Formula; System; Functional; Bond length from Ni to the ligand's phosphoryl O [Å]; Shortest nickel–water bond length [Å]; Longest Ni–OH2 bond length [Å]
[Ni(HPO4)(H2O)5]⁰(aq); "octahedral, triplet, ligand bound by 1 phosphoryl O, protonated at phosphoryl O; ligand, in any protonation state: phosphate"; B3LYP-D4/C-PCM with no outer waters; 2.031; 2.100; 2.116